First-principles data

crystal, system, functional, remark, result
a-SiO₂ slab with 4.1 surface OH per nm², "reaction O-H* + Mo(PhEt)2 → O-Mo(PhEt)(PhEt·H)* (Mo(PhEt)2 = bis(ethylbenzene)molybdenum) at a full inhibitor layer of (dimethylamino)trimethylsilane (bound by SiMe3(NMe2) + H* → SiC3H9* + C2H7N; 2.8 per nm²), less one molecule per cell,, 1.45 nm² surface unit cell, gas-phase pressure of 10 Pa", transition-state theory on rev-vdW-DF2//r2SCAN+rVV10, "not checked against measurements; a spectator ligand has slipped on or left its metal; from a constrained structure, not a true saddle; one patch of a glass that a learned potential made; the slab has a lower form; with estimated vibrations", "log10 of net reaction events per site per second at 150 °C, disregarding competing reactions -23.6; log10 of net reaction events per site per second at 250 °C, disregarding competing reactions -19.5; log10 of net reaction events per site per second at 350 °C, disregarding competing reactions -17.6"
clean (110) facet of Mo, "reaction Mo(CO)6 → Mo(CO)5* + CO* at a full inhibitor layer of hexafluoroacetylacetone (enol) (bound by Hhfac → C5HO2F6* + ½ H2; 2.6 per nm²), 1.54 nm² surface unit cell, gas-phase pressure of 10 Pa", transition-state theory on rev-vdW-DF2//r2SCAN+rVV10, "not checked against measurements; from a constrained structure, not a true saddle; the inhibitors move aside, over an unknown barrier; the top may be a constrained point on the way into the layer; with estimated vibrations", "log10 of net reaction events per site per second at 150 °C, disregarding competing reactions -45.9; log10 of net reaction events per site per second at 250 °C, disregarding competing reactions -37.5; log10 of net reaction events per site per second at 350 °C, disregarding competing reactions -31.7"
bare C54-TiSi2(001), "reaction Mo(MeCp)(CO)2(NO) → Mo(MeCp)(CO)2* + NO* (Mo(MeCp)(CO)2(NO) = dicarbonyl(methylcyclopentadienyl)(nitrosyl)molybdenum), 1.57 nm² cell, gas at 10 Pa", transition-state theory on rev-vdW-DF2//r2SCAN+rVV10, "this method missed its lab check on sticking probabilities; from a constrained structure, not a true saddle; the adsorbed molecule has a nearly broken bond; the slab has a lower form; with estimated vibrations", "log10 of net reaction events per site per second at 150 °C, disregarding competing reactions 4.2; log10 of net reaction events per site per second at 250 °C, disregarding competing reactions 4.2; log10 of net reaction events per site per second at 350 °C, disregarding competing reactions 4.1; log10 of net reaction events per site per second at 450 °C, disregarding competing reactions 4.0"
a-Al₂O₃ slab with 7.2 surface OH per nm², "reaction B2H6 → B2H6* (in which its B-H bond parts), 1.11 nm² surface unit cell, gas-phase pressure of 10 Pa", transition-state theory on ωB97M-V//r2SCAN+rVV10, "r2SCAN+rVV10 missed its lab check on sticking probabilities; includes a surface proton's move; one patch of a glass that a learned potential made; other bonds change too; the product can fall back, so it assumes a further step that takes 1 s; the slab has a lower form; with estimated vibrations", "log10 of net reaction events per site per second at 150 °C, disregarding competing reactions -1.3; log10 of net reaction events per site per second at 250 °C, disregarding competing reactions -3.4; log10 of net reaction events per site per second at 350 °C, disregarding competing reactions -4.8; log10 of net reaction events per site per second at 450 °C, disregarding competing reactions -5.9"
clean (0001) facet of Ru, "reaction HfCl4 → HfCl3* + Cl* at a full inhibitor layer of butylphosphonic acid (bound by BuPO3H2 → PC4H10O3* + ½ H2; 5.7 per nm²), less one molecule per cell,, 1.57 nm² surface unit cell, gas-phase pressure of 10 Pa", transition-state theory on rev-vdW-DF2//r2SCAN+rVV10, "not checked against measurements; from a constrained structure, not a true saddle; the inhibitors move aside, over an unknown barrier; the reference layer relaxed to a lower form; the top may be a constrained point on the way into the layer; with estimated vibrations", "log10 of net reaction events per site per second at 150 °C, disregarding competing reactions -19.5; log10 of net reaction events per site per second at 250 °C, disregarding competing reactions -15.7; log10 of net reaction events per site per second at 350 °C, disregarding competing reactions -13.1"
bare W(110), "reaction HfCp(NMe2)3 → C11H22HfN3* + H* (by C-H scission; HfCp(NMe2)3 = (cyclopentadienyl)tris(dimethylamido)hafnium) at a full inhibitor layer of acetic acid (bound by AcOH → C2H3O2* + ½ H2; 7.4 per nm²), less one molecule per cell,, 1.48 nm² cell, gas at 10 Pa", transition-state theory on optB88-vdW//r2SCAN+rVV10, "not checked against measurements; a product has no bond to the surface, and might desorb; assumes that the H is carried off; with estimated vibrations", "log10 of net reaction events per site per second at 150 °C, disregarding competing reactions -27.5; log10 of net reaction events per site per second at 250 °C, disregarding competing reactions -23.6; log10 of net reaction events per site per second at 350 °C, disregarding competing reactions -20.9"
amorphous Si₃N₄ surface with 4.3 NH₂ nm⁻² and 4.3 NH nm⁻², "reaction [C11H19O2]* + Mo(CO)6 → [C11H19O2]Mo(CO)5* + CO at a full inhibitor layer of 2,2,6,6-tetramethyl-3,5-heptanedione (enol) (bound by Hthd + NH2* → C11H19O2* + NH3; 1.7 per nm²), less one molecule per cell,, 1.16 nm² surface unit cell, gas-phase pressure of 10 Pa", transition-state theory on rev-vdW-DF2//r2SCAN+rVV10, not checked against measurements; its edge-sharing tetrahedra may be unusually reactive; one patch of a glass that a learned potential made; the reference layer relaxed to a lower form; the slab has a lower form; with estimated vibrations, "log10 of net reaction events per site per second at 150 °C, disregarding competing reactions -14.4; log10 of net reaction events per site per second at 250 °C, disregarding competing reactions -11.7; log10 of net reaction events per site per second at 350 °C, disregarding competing reactions -9.9"
a-HfO₂ slab with 6.7 surface OH per nm², "reaction APTES → C9H22NO3Si* + H* (by N-H scission; APTES = (3-aminopropyl)triethoxysilane), 1.19 nm² surface unit cell, gas-phase pressure of 10 Pa", transition-state theory on HSE06-D3(BJ)//r2SCAN+rVV10, "r2SCAN+rVV10 missed its lab check on sticking probabilities; a by-product's leaving isn't counted; a higher saddle may lie on the way; an unconfirmed saddle; one patch of a glass that a learned potential made; the product can fall back, so it assumes a further step that takes 1 s; with estimated vibrations", "log10 of net reaction events per site per second at 150 °C, disregarding competing reactions -11.1; log10 of net reaction events per site per second at 250 °C, disregarding competing reactions -9.0; log10 of net reaction events per site per second at 350 °C, disregarding competing reactions -7.9; log10 of net reaction events per site per second at 450 °C, disregarding competing reactions -8.9"
bare (100) face of TiN, "reaction pyrrole → C4H4N* + H* (by C-H scission, on the surface's metal atoms), 1.16 nm² surface unit cell, gas-phase pressure of 10 Pa", transition-state theory on optB88-vdW//r2SCAN+rVV10, r2SCAN+rVV10 missed its lab check on sticking probabilities; assumes that the H is carried off; with estimated vibrations, "log10 of net reaction events per site per second at 150 °C, disregarding competing reactions -9.3; log10 of net reaction events per site per second at 250 °C, disregarding competing reactions -7.4; log10 of net reaction events per site per second at 350 °C, disregarding competing reactions -6.0; log10 of net reaction events per site per second at 450 °C, disregarding competing reactions -5.0"
amorphous Ta2O5 with 4.7 OH per nm², "reaction [C6H6N]* + HfCl4 → Cl* + [C6H6N]HfCl3 at a full inhibitor layer of aniline (bound by aniline + OH* → C6H6N* + H2O; 3.9 per nm²), less one molecule per cell,, 1.27 nm² cell, gas at 10 Pa", transition-state theory on HSE06-D3(BJ)//r2SCAN+rVV10, "not checked against measurements; in the adsorbed product the ligand only bridges to the surface; no saddle was found; one patch of a glass that a learned potential made; the product can fall back, so it assumes a further step that takes 1 s; the products lie above the transition state; the slab has a lower form; with estimated vibrations", "log10 of net reaction events per site per second at 150 °C, disregarding competing reactions -3.2; log10 of net reaction events per site per second at 250 °C, disregarding competing reactions -2.5; log10 of net reaction events per site per second at 350 °C, disregarding competing reactions -1.2"
clean (111) facet of Cu, "reaction Ru(EtCp)2 → Ru(EtCp)* + EtCp* (Ru(EtCp)2 = bis(ethylcyclopentadienyl)ruthenium) at a full inhibitor layer of 1-octanethiol (bound by OctSH → C8H17S* + ½ H2; 6.1 per nm²), 1.48 nm² surface unit cell, gas-phase pressure of 10 Pa", transition-state theory on optB88-vdW//r2SCAN+rVV10, "not checked against measurements; from a constrained structure, not a true saddle; the final products' energy is unknown; the inhibitors move aside, over an unknown barrier; with estimated vibrations", "log10 of net reaction events per site per second at 150 °C, disregarding competing reactions -147.0; log10 of net reaction events per site per second at 250 °C, disregarding competing reactions -119.0; log10 of net reaction events per site per second at 350 °C, disregarding competing reactions -99.9"
Si(100)-(2×1):Cl with one Cl per dimer atom, "reaction SiH4 → SiH3* + H* (opening one of the surface's Si-Si bonds), 1.18 nm² surface unit cell, gas-phase pressure of 10 Pa", transition-state theory on rev-vdW-DF2//r2SCAN+rVV10, "this method missed its lab check on sticking probabilities; the product can fall back, so it assumes a further step that takes 1 s; with estimated vibrations", "log10 of net reaction events per site per second at 150 °C, disregarding competing reactions -23.8; log10 of net reaction events per site per second at 250 °C, disregarding competing reactions -19.0; log10 of net reaction events per site per second at 350 °C, disregarding competing reactions -17.2; log10 of net reaction events per site per second at 450 °C, disregarding competing reactions -16.5"